Calculated properties

At the r2SCAN meta-GGA level, the Sr_Hf-Sr_Hf complex in hafnium(IV) oxide in No. 29 (in its lowest form at each charge) (remark: not checked against measurements) shows a relaxation volume ΔV_rel of the 0 charge state of 27.5 Å³.

According to r2SCAN meta-GGA, S on N's site next to Si on Al's site in wurtzite AlN in P63mc (in its lowest form at each charge) (remark: not checked against measurements) has a relaxation volume ΔV_rel of the +1 charge state, Fermi energy at the valence band edge of 11.2 Å³, a relaxation volume of the defect with charge +1, electron chemical potential at the CBM of 18.0 Å³, a ∂E^f/∂ε_biax, (001) plane, tensile ε > 0, q = +1, EF = VBM of -83 meV/%, a strain derivative of the defect formation energy for uniaxial stress along [100] (tensile strain positive), charge state +1, EF at the VBM, minimum over defect orientations of -37 meV/% and an upper limit over orientations of the formation energy vs. tensile strain slope, uniaxial stress along [100], charge +1, Fermi energy at the valence band edge of -15 meV/%.

According to HSE06 hybrid DFT, the Pd_i defect in alpha-quartz germanium(IV) oxide (in the lowest form on its migration path) (remark: a rival form or path lies close; not checked against measurements) has a relaxation volume ΔV_rel of the +2 charge state, Fermi energy at the valence band edge of 4.2 Å³ and a relaxation volume of the defect with charge +2, electron chemical potential at the CBM of 22.1 Å³.

According to r2SCAN meta-GGA, the B_Si-Al_Si complex in β-carborundum (in its lowest form at each charge) (remark: not checked against measurements) has a relaxation volume ΔV_rel of the 0 charge state of -1.6 Å³, a minimum dE_f/dε over defect orientations for biaxial tensile strain in the (001) plane, charge state 0 of 17 meV/%, a biaxial strain coefficient of the defect formation energy ((001) plane, tensile positive), highest value over all orientations, charge state 0 of 59 meV/%, a strain sensitivity of the defect formation energy under [110] uniaxial tensile stress, signed minimum over orientations (q = 0) of 5 meV/% and a highest slope of formation energy vs. tensile strain among defect orientations, uniaxial stress along [110], charge 0 of 58 meV/%.

According to r2SCAN meta-GGA, Al on Hf's site next to Ta on Hf's site in HfZrO4 in Pc (an ordered alloy, in its lowest form at each charge) (remark: not checked against measurements) has a relaxation volume ΔV_rel of the +1 charge state, Fermi energy at the valence band edge of -6.0 Å³ and a relaxation volume of the defect with charge +1, electron chemical potential at the CBM of -3.9 Å³.

According to HSE06 hybrid DFT, the N_i defect in zinc-blende ZnS (in the lowest form on its migration path) (remark: a rival form or path lies close; not checked against measurements) has a relaxation volume ΔV_rel of the -1 charge state, Fermi energy at the valence band edge of 11.9 Å³ and a relaxation volume of the defect with charge -1, electron chemical potential at the CBM of 1.8 Å³.

At the r2SCAN meta-GGA level, chlorine trapped by the titanium vacancy in titanium monoaluminide in No. 123 (Cl next to 4 Ti and 4 Al, one Al atom moved from its own site to a site of Ti) (remark: run without spin, though r2SCAN would give the crystal moments; rough, from a coarse k-mesh) shows a V_rel of 5.2 Å³.

According to DD-r²SCAN, the P_Si-La_Zr complex in zirconium(IV) silicate in No. 141 (in its lowest form at each charge) (remark: not checked against measurements) has a relaxation volume ΔV_rel of the -2 charge state, Fermi energy at the valence band edge of 22.5 Å³, a relaxation volume of the defect with charge -2, electron chemical potential at the CBM of 13.9 Å³, a ∂E^f/∂ε_biax, (001) plane, tensile ε > 0, q = -2, EF = VBM of -352 meV/%, a strain derivative of the defect formation energy for uniaxial stress along [100] (tensile strain positive), charge state -2, EF at the VBM, minimum over defect orientations of -168 meV/% and an upper limit over orientations of the formation energy vs. tensile strain slope, uniaxial stress along [100], charge -2, Fermi energy at the valence band edge of -167 meV/%.

According to DD-r²SCAN, the H_i-La_Al complex in corundum (aluminum(III) oxide) (in its lowest form at each charge) (remark: not checked against measurements) has a relaxation volume ΔV_rel of the -1 charge state, Fermi energy at the valence band edge of 23.5 Å³, a relaxation volume of the defect with charge -1, electron chemical potential at the CBM of 15.4 Å³, a ∂E^f/∂ε_biax, (001) plane, tensile ε > 0, q = -1, EF = VBM of -1016 meV/%, a strain derivative of the defect formation energy for uniaxial stress along [100] (tensile strain positive), charge state -1, EF at the VBM, minimum over defect orientations of -445 meV/% and an upper limit over orientations of the formation energy vs. tensile strain slope, uniaxial stress along [100], charge -1, Fermi energy at the valence band edge of -285 meV/%.

According to r2SCAN meta-GGA, the V_Ga-Si_As complex in zinc-blende gallium monoarsenide in No. 216 (in its lowest form at each charge) has a relaxation volume ΔV_rel of the -2 charge state, Fermi energy at the valence band edge of -14.5 Å³, a relaxation volume of the defect with charge -2, electron chemical potential at the CBM of -49.9 Å³, a ∂E^f/∂ε_biax, (001) plane, tensile ε > 0, q = -2, EF = VBM of 75 meV/%, a strain derivative of the defect formation energy for uniaxial stress along [110] (tensile strain positive), charge state -2, EF at the VBM, minimum over defect orientations of -2 meV/% and an upper limit over orientations of the formation energy vs. tensile strain slope, uniaxial stress along [110], charge -2, Fermi energy at the valence band edge of 76 meV/%.

At the HSE06 hybrid DFT level, the Al_Si-Al_Si complex in zircon-type hafnium(IV) silicate (in its lowest form at each charge) (remark: the pair may not be bound; not checked against measurements) shows a relaxation volume ΔV_rel of the -2 charge state, Fermi energy at the valence band edge of 10.8 Å³, a relaxation volume of the defect with charge -2, electron chemical potential at the CBM of 2.9 Å³, a ∂E^f/∂ε_biax, (001) plane, tensile ε > 0, q = -2, EF = VBM of -80 meV/%, a strain derivative of the defect formation energy for uniaxial stress along [100] (tensile strain positive), charge state -2, EF at the VBM, minimum over defect orientations of -39 meV/% and an upper limit over orientations of the formation energy vs. tensile strain slope, uniaxial stress along [100], charge -2, Fermi energy at the valence band edge of -38 meV/%.

According to DD-r²SCAN, the V_Si-V_O complex in low quartz (silicon(IV) oxide) (in its lowest form at each charge) (remark: depends on the cell's size; not checked against measurements) has a relaxation volume ΔV_rel of the 0 charge state of -29.6 Å³, a dE_f/dε for biaxial strain in the (001) plane, tension positive, q = 0 of -90 meV/%, a strain sensitivity of the defect formation energy under [100] uniaxial tensile stress, signed minimum over orientations (q = 0) of -122 meV/% and a highest slope of formation energy vs. tensile strain among defect orientations, uniaxial stress along [100], charge 0 of 87 meV/%.

At the HSE06 hybrid DFT level, the Tc_In defect in zinc-blende indium monophosphide in No. 216 (in its lowest form at each charge) shows a relaxation volume ΔV_rel of the +1 charge state, Fermi energy at the valence band edge of -12.5 Å³, a relaxation volume of the defect with charge +1, electron chemical potential at the CBM of 1.6 Å³, a ∂E^f/∂ε_biax, (001) plane, tensile ε > 0, q = +1, EF = VBM of 50 meV/% and a formation energy change per unit tensile strain under [110] uniaxial stress, q = +1, EF at the valence band maximum of 25 meV/%.

At the HSE06 hybrid DFT level, the H_i-Pd_Si complex in diamond cubic elemental silicon (in its lowest form at each charge) shows a relaxation volume ΔV_rel of the 0 charge state of 1.0 Å³, a minimum dE_f/dε over defect orientations for biaxial tensile strain in the (001) plane, charge state 0 of -111 meV/%, a biaxial strain coefficient of the defect formation energy ((001) plane, tensile positive), highest value over all orientations, charge state 0 of 61 meV/%, a strain sensitivity of the defect formation energy under [110] uniaxial tensile stress, signed minimum over orientations (q = 0) of -102 meV/% and a highest slope of formation energy vs. tensile strain among defect orientations, uniaxial stress along [110], charge 0 of 69 meV/%.

At the HSE06 hybrid DFT level, Ca on La's site next to interstitial H in rhombohedral LaAlO3 in R-3c (in its lowest form at each charge) (remark: rough, as the host's stress is far from linear; not checked against measurements) shows a relaxation volume ΔV_rel of the +1 charge state, Fermi energy at the valence band edge of 2.0 Å³ and a relaxation volume of the defect with charge +1, electron chemical potential at the CBM of 0.6 Å³.

According to HSEsol, Cd on Ga's site next to Ge on Ga's site in wurtzite GaN in P63mc (in its lowest form at each charge) (remark: not checked against measurements) has a relaxation volume ΔV_rel of the 0 charge state of 6.8 Å³, a dE_f/dε for biaxial strain in the (001) plane, tension positive, q = 0 of -139 meV/%, a strain sensitivity of the defect formation energy under [100] uniaxial tensile stress, signed minimum over orientations (q = 0) of -55 meV/% and a highest slope of formation energy vs. tensile strain among defect orientations, uniaxial stress along [100], charge 0 of -42 meV/%.

According to HSE06 hybrid DFT, Zn on In's site next to interstitial H in bixbyite In2O3 in Ia-3 (in its lowest form at each charge) (remark: not checked against measurements) has a relaxation volume ΔV_rel of the 0 charge state of -1.3 Å³, a minimum dE_f/dε over defect orientations for biaxial tensile strain in the (001) plane, charge state 0 of -16 meV/%, a biaxial strain coefficient of the defect formation energy ((001) plane, tensile positive), highest value over all orientations, charge state 0 of 71 meV/%, a strain sensitivity of the defect formation energy under [110] uniaxial tensile stress, signed minimum over orientations (q = 0) of -14 meV/% and a highest slope of formation energy vs. tensile strain among defect orientations, uniaxial stress along [110], charge 0 of 36 meV/%.

According to r2SCAN meta-GGA, interstitial Br (Br_i) diffusion in platinum dialuminide in No. 225 (at rest Br takes a site of Pt and pushes that atom out, at the highest saddle for diffusion in three dimensions, Br next to 6 Al and 2 Pt, host Al displaced off the lattice sites) (remark: rough, from a coarse k-mesh) has a V_rel of 28.2 Å³.

According to DD-r²SCAN, the H_i-Al_Si complex in sinoite (disilicon dinitride oxide) (in its lowest form at each charge) (remark: not checked against measurements) has a relaxation volume ΔV_rel of the 0 charge state of 4.2 Å³, a dE_f/dε for biaxial strain in the (001) plane, tension positive, q = 0 of -68 meV/% and a ∂E_form/∂ε for [100] uniaxial loading with free lateral relaxation, tensile strain positive, charge 0 of -34 meV/%.

According to r2SCAN meta-GGA, C on B's site next to C on B's site in BN in F-43m (in its lowest form at each charge) (remark: the pair may not be bound; not checked against measurements) has a relaxation volume ΔV_rel of the +2 charge state, Fermi energy at the valence band edge of -1.8 Å³, a relaxation volume of the defect with charge +2, electron chemical potential at the CBM of -0.7 Å³, a minimum dE_f/dε over defect orientations for biaxial tensile strain in the (001) plane, q = +2, EF at the VBM of 65 meV/%, an upper bound over defect orientations of the formation energy change per unit tensile biaxial strain in the (001) plane, charge +2, Fermi level at VBM of 76 meV/%, a strain derivative of the defect formation energy for uniaxial stress along [110] (tensile strain positive), charge state +2, EF at the VBM, minimum over defect orientations of 33 meV/% and an upper limit over orientations of the formation energy vs. tensile strain slope, uniaxial stress along [110], charge +2, Fermi energy at the valence band edge of 42 meV/%.

According to r2SCAN meta-GGA, interstitial I (I_i) diffusion in palladium in No. 225 (at the highest saddle for diffusion in three dimensions, I next to 8 Pd, host Pd displaced off the lattice sites) (remark: run without spin, though r2SCAN would give the crystal moments; rough, from a coarse k-mesh) has a V_rel of 38.4 Å³.

According to r2SCAN meta-GGA, the Sn_i defect in fluorite calcium difluoride (in the lowest form on its migration path) (remark: depends on the cell's size; a rival form or path lies close; not checked against measurements) has a relaxation volume ΔV_rel of the 0 charge state of 32.5 Å³.

At the r2SCAN meta-GGA level, the V_Sc-N_O complex in cubic scandium sesquioxide in No. 206 (in its lowest form at each charge) (remark: not checked against measurements) shows a relaxation volume ΔV_rel of the +2 charge state, Fermi energy at the valence band edge of 4.0 Å³, a relaxation volume of the defect with charge +2, electron chemical potential at the CBM of 6.7 Å³, a minimum dE_f/dε over defect orientations for biaxial tensile strain in the (001) plane, q = +2, EF at the VBM of -62 meV/%, an upper bound over defect orientations of the formation energy change per unit tensile biaxial strain in the (001) plane, charge +2, Fermi level at VBM of -38 meV/%, a strain derivative of the defect formation energy for uniaxial stress along [110] (tensile strain positive), charge state +2, EF at the VBM, minimum over defect orientations of -48 meV/% and an upper limit over orientations of the formation energy vs. tensile strain slope, uniaxial stress along [110], charge +2, Fermi energy at the valence band edge of 19 meV/%.